CuGa<sub>3</sub>Bi<sub>2</sub>Te<sub>2</sub> (#115) | LDA | formation energy -0.09 eV per atom
Ba2SrGa3 (P-1) | r2SCAN | formation energy -0.48 eV per atom
MgPb<sub>2</sub>Ge<sub>2</sub>S<sub>5</sub> (#160) | r2SCAN | formation energy -0.62 eV per atom
Tl<sub>6</sub>MoO<sub>12</sub> (#148) | r2SCAN | formation energy -1.05 eV per atom